First-principles data

| formula | symmetry | case | method | ⁷Li Fermi contact coupling A_iso [MHz] | anisotropic ⁷Li hyperfine constant b (A∥ = a + 2b) [MHz] | e²qQ/h for ⁷Li [MHz] | spin-up minus spin-down electron count in the atom's Voronoi cell [electrons] |
|---|---|---|---|---|---|---|---|
| IGZO | P2/m, No. 10 | F_O-Li_Zn associate, Ga and Zn ordered in rows, charge +2, spin 1, on the O site with 3 In and 1 Zn at a mean 2.12 Å, about C1 symmetry, nucleus: Li with 4 O at 1.87 to 2.11 Å and 1 F at 2.04 Å, part of the defect, 1.96 Å from the atom with the most spin | PBEsol on HSE06 geometries | -1.49 | 0.92 | 0.10 | -0.004 |